First-principles data

At the HSE06 level, interstitial H near the interface of pseudomorphic Al0.5Ga0.5N on GaN(0001) (2.7 Å into the GaN from interface 1, the Ga face, (0001), of GaN against Al0.5Ga0.5N, bonded to 1 N at charge +1, bonded to 3 Ga at charge -1) (remark: one site in one model; one charge is only metastable; this method missed its lab check; includes rebonding) shows a vertical level above valence band of GaN (charge 0 to +1) of 0.04 eV, a relaxation energy after the vertical transition (charge 0 to +1) of 3.67 eV and a mass-weighted displacement ΔQ between the charge states (+1/0) of 7.0 amu^½ Å.